Relaxed structures from a DFT study of Al on Si's site next to B on Si's site in SiC (F-43m); 3C polytype

They can include metastable forms, forms that only their symmetry keeps from distorting, and reference structures, such as a clean host or a free molecule. Many lattices were held, and may come from another functional. Learned potentials proposed many of the starting structures, and made any amorphous part.

A supercell with the defect (1 Al, 1 B, 108 C and 106 Si atoms, charge -1, net moment 1 μB), relaxed in HSE06:
216
Lattice="0 13.0701 0 -13.0701 0 0 0 0 13.0701" pbc="T T T"
Si -8.712 -0.001 0
Si -4.358 0.007 0.009
Si 0 0 0.001
Si -2.183 2.183 0.01
Si -8.706 4.355 0.007
Si -4.356 4.356 0.001
Si -0.007 4.358 0.009
Si -10.89 6.533 0.002
Si -6.53 6.53 0.007
Si -8.711 8.711 0.002
Si -4.355 8.706 0.007
Si 0.001 8.712 0
Si -10.891 10.891 0
Si -6.533 10.891 0.002
C -11.971 1.092 1.079
C -7.625 1.087 1.088
C -3.272 1.103 1.105
C -9.8 3.268 1.09
C -5.456 3.267 1.078
C -1.104 3.273 1.105
C -11.98 5.446 1.091
C -7.612 5.442 1.099
C -3.268 5.457 1.077
C -9.798 7.621 1.091
C -5.442 7.613 1.099
C -1.088 7.625 1.088
C -11.978 9.8 1.088
C -7.621 9.799 1.091
C -3.268 9.8 1.089
C -9.801 11.979 1.088
C -5.446 11.98 1.091
C -1.091 11.97 1.079
Si -10.891 0.001 2.178
Si -6.534 0.001 2.182
Si -2.171 0 2.178
Si -8.709 2.18 2.182
Si -4.375 2.197 2.204
Si -0.001 2.171 2.178
Si -10.892 4.355 2.182
Si -6.507 4.353 2.207
Si -2.198 4.377 2.203
Si -8.705 6.53 2.183
Si -4.354 6.507 2.206
Si -0.001 6.534 2.182
Si -10.89 8.711 2.18
Si -6.53 8.705 2.183
Si -2.181 8.709 2.182
Si -8.711 10.89 2.18
Si -4.355 10.892 2.182
Si -0.001 10.89 2.178
C -1.06 1.059 3.212
C -9.801 1.09 3.268
C -5.451 1.084 3.27
C -11.981 3.27 3.267
C -7.622 3.266 3.268
C -3.457 3.457 3.269
C -9.8 5.446 3.268
C -5.393 5.393 3.311
C -1.085 5.452 3.27
C -11.979 7.625 3.268
C -7.609 7.609 3.271
C -3.267 7.622 3.268
C -9.796 9.796 3.268
C -5.446 9.8 3.268
C -1.09 9.801 3.267
C -11.975 11.974 3.266
C -7.625 11.979 3.268
C -3.27 11.981 3.267
Si -0.008 0.008 4.344
Si -8.705 0.009 4.357
Si -10.895 2.181 4.356
Si -6.499 2.214 4.363
Al -2.186 2.185 4.384
B -4.334 4.334 4.409
Si -13.068 4.364 4.369
Si -8.707 4.356 4.357
Si -10.886 6.538 4.358
Si -6.503 6.503 4.364
Si -2.214 6.499 4.363
Si -8.703 8.703 4.359
Si -4.357 8.707 4.357
Si -0.009 8.705 4.357
Si -10.889 10.889 4.356
Si -6.538 10.886 4.358
Si -2.181 10.894 4.356
Si -4.364 13.067 4.369
C -11.986 1.093 5.443
C -7.61 1.103 5.443
C -9.801 3.269 5.445
C -5.376 3.34 5.382
C -7.621 5.444 5.448
C -3.34 5.376 5.382
C -11.968 5.459 5.445
C -9.797 7.625 5.446
C -5.444 7.622 5.448
C -1.103 7.61 5.443
C -11.984 9.799 5.445
C -7.625 9.797 5.447
C -3.269 9.801 5.445
C -9.799 11.984 5.445
C -5.459 11.967 5.446
C -1.094 11.985 5.443
C -3.332 1.047 5.488
C -1.049 3.332 5.487
Si -10.895 0.005 6.531
Si -6.533 0.005 6.534
Si -2.196 0.005 6.531
Si -8.706 2.183 6.532
Si -4.365 2.2 6.511
Si -0.006 2.196 6.531
Si -10.89 4.36 6.534
Si -6.499 4.352 6.506
Si -2.2 4.365 6.511
Si -8.707 6.532 6.533
Si -4.352 6.5 6.506
Si -0.005 6.533 6.534
Si -10.892 8.712 6.533
Si -6.532 8.707 6.533
Si -2.183 8.706 6.532
Si -8.712 10.892 6.533
Si -4.36 10.89 6.534
Si -0.005 10.895 6.531
C -9.801 1.091 7.622
C -5.455 1.101 7.625
C -1.093 1.093 7.619
C -11.973 3.27 7.631
C -7.612 3.271 7.613
C -3.268 3.268 7.623
C -9.799 5.447 7.624
C -5.446 5.446 7.626
C -1.101 5.456 7.625
C -11.981 7.625 7.624
C -7.623 7.623 7.625
C -3.271 7.612 7.614
C -9.803 9.803 7.624
C -5.447 9.799 7.625
C -1.091 9.801 7.622
C -11.983 11.982 7.622
C -7.624 11.981 7.624
C -3.271 11.973 7.631
Si -8.713 0.001 8.711
Si -4.359 0.007 8.706
Si -0.005 0.004 8.707
Si -10.889 2.181 8.713
Si -6.536 2.18 8.711
Si -2.183 2.183 8.705
Si -8.704 4.357 8.705
Si -4.355 4.355 8.707
Si -0.007 4.36 8.706
Si -10.891 6.534 8.711
Si -6.531 6.531 8.709
Si -2.18 6.536 8.711
Si -8.712 8.712 8.712
Si -4.357 8.704 8.705
Si -0.001 8.713 8.711
Si -10.893 10.893 8.711
Si -6.534 10.891 8.711
Si -2.181 10.889 8.714
C -11.982 1.09 9.802
C -7.626 1.09 9.803
C -3.268 1.09 9.801
C -9.798 3.269 9.802
C -5.446 3.268 9.804
C -1.09 3.268 9.801
C -11.981 5.446 9.801
C -7.622 5.446 9.802
C -3.268 5.446 9.804
C -9.801 7.624 9.803
C -5.445 7.623 9.803
C -1.09 7.626 9.803
C -11.981 9.803 9.801
C -7.624 9.801 9.803
C -3.269 9.798 9.802
C -9.803 11.981 9.801
C -5.446 11.981 9.801
C -1.091 11.982 9.802
Si -10.892 0.001 10.89
Si -6.535 0 10.891
Si -2.181 0.003 10.892
Si -8.712 2.178 10.89
Si -4.357 2.179 10.89
Si -0.003 2.181 10.892
Si -10.891 4.357 10.892
Si -6.533 4.356 10.891
Si -2.179 4.357 10.89
Si -8.711 6.533 10.892
Si -4.356 6.533 10.891
Si 0 6.535 10.891
Si -10.891 8.712 10.891
Si -6.533 8.711 10.892
Si -2.178 8.712 10.89
Si -8.713 10.891 10.891
Si -4.357 10.892 10.892
Si -0.001 10.892 10.89
C -9.8 1.089 11.977
C -5.446 1.088 11.98
C -1.092 1.092 11.985
C -11.983 3.269 11.984
C -7.625 3.267 11.979
C -3.268 3.268 11.981
C -9.799 5.445 11.984
C -5.445 5.446 11.981
C -1.088 5.446 11.98
C -11.979 7.624 11.981
C -7.621 7.622 11.983
C -3.268 7.625 11.979
C -9.801 9.801 11.981
C -5.445 9.799 11.983
C -1.089 9.8 11.977
C -11.98 11.98 11.979
C -7.623 11.979 11.981
C -3.269 11.983 11.984
Si -10.888 2.179 13.068
Si -6.538 2.175 13.067
Si -2.175 6.538 13.067
Si -2.179 10.887 13.068
